Computed values

| Compound | Symmetry | System | Functional | Remark | EA [eV] | lab value |
|---|---|---|---|---|---|---|
| LiBGeO4 | I-4 | (100) surface, 4.6 Å film | GGA-PBE | - | 3.14 | - |
| MgHg4Te5 | I-4m2 | (100) surface, 9.2 Å film | GGA-PBE | - | 3.95 | - |
| Sc$_4$AlInN$_6$ | Cmmm, orthorhombic | (010) facet, 6.7 Å film | GGA-PBEsol | - | 2.86 | - |
| ScGe$_2$SbSe$_5$ | P3m1, trigonal | isolated sheet, 1 layer | LDA | doubtful | 4.44 | - |
| HfTiO$_4$ | - | (100)-oriented film, about 12 Å thick (on the ordered crystal's own axes), with Se for the outermost O | GGA-PBE | - | 4.68 | - |
| Ga$_3$PAs$_2$ | P3m1, trigonal | (11$\bar{2}$0) facet, 9.9 Å film | GGA-PBEsol | - | 4.32 | - |
| Pb$_2$SO | - | isolated sheet | HSE06@PBE | - | 2.77 | - |
| CdTe | - | (110) facet, 9.4 Å film | GGA-PBE | - | 3.92 | CdTe (zinc blende, F-43m): electron affinity = 4.28 eV (300 K) |
| SnGeO$_4$ | P$\bar{4}$2$_1$m, tetragonal | (100) facet, 6.9 Å film | r²SCAN | - | 6.02 | - |
| Sn$_4$C$_3$Ge | P3m1, trigonal | (11$\bar{2}$0) facet, 9.4 Å film | r²SCAN | - | 4.49 | - |
| TiSiO$_4$ | Cmmm, orthorhombic | (100) facet, 12.6 Å film | r2SCAN+rVV10 | - | 6.25 | - |
| SiAs | - | isolated sheet | GGA-PBE | - | 3.70 | - |
| Cd2Zn2Se3Te | Cm | (010) surface, 8.4 Å film | PBE+D3 | - | 3.87 | - |
| TiSn$_2$S$_6$ | - | isolated sheet | HSE | - | 5.51 | - |
| Cd4SSeTe2 | R3m | (11-20) surface, 11.0 Å film | HSE | - | 3.94 | - |
| tetragonal Cs2PdI6(100) surface | I4/mmm | thickness t = 9.2 Å | r²SCAN | - | 5.05 | - |
| ZnTlGaO$_4$ | R3m, rhombohedral | (11$\bar{2}$0) facet, 6.8 Å film | GGA-PBEsol | - | 5.40 | - |
| Ga$_5$P$_2$As$_3$ | R3m, rhombohedral | (11$\bar{2}$0) facet, 7.9 Å film | PBE+D3(BJ) | - | 4.04 | - |
| Ge$_2$Sb$_4$SeTe$_7$ | Cm, monoclinic | isolated sheet, 1 layer | optB88-vdW | doubtful | 4.40 | - |
| monoclinic LaTaO$_4$ | - | (001) facet, 7.6 Å film | r²SCAN | - | 1.33 | - |
| rutile GeO$_2$ | P4$_2$/mnm, tetragonal | (100) facet, 4.5 Å film | LAK | - | 5.97 | - |
| Ga5As4Sb | Cm | (010) surface, 6.1 Å film | GGA-PBEsol | - | 4.83 | - |
| rock-salt RbF | - | (001) facet, 14.4 Å film | HSE06@PBE | - | 0.64 | - |
| In2GaP2As | Imm2 | (010) surface, 12.3 Å film | r²SCAN | - | 3.91 | - |
| GaAl$_3$PAs$_3$ | Cm, monoclinic | (010) facet, 4.0 Å film | SCAN | - | 3.69 | - |
| CdBrI | P3m1, trigonal | isolated sheet, 4 layers | HSE06@PBE | doubtful | 4.60 | - |
| Al$_5$PAs$_4$ | I$\bar{4}$m2, tetragonal | (100) facet, 6.0 Å film | HSE | - | 4.98 | - |
| Ge$_2$SSe | Pmc2$_1$, orthorhombic | isolated sheet, 1 layer | rev-vdW-DF2 | - | 3.48 | - |
| Cr$_3$CoS$_4$Br$_4$ | - | isolated sheet | r²SCAN | - | 5.88 | - |
| BiSb$_3$Se$_2$Te$_4$ | - | isolated sheet | GGA-PBEsol | - | 4.39 | - |
| CdP$_2$SnS$_6$ | R$\bar{3}$, rhombohedral | isolated sheet, 1 layer | rev-vdW-DF2 | - | 3.97 | - |
| Ge$_3$Si$_2$C | Imm2, orthorhombic | (100) facet, 3.6 Å film | PW91 | - | 4.10 | - |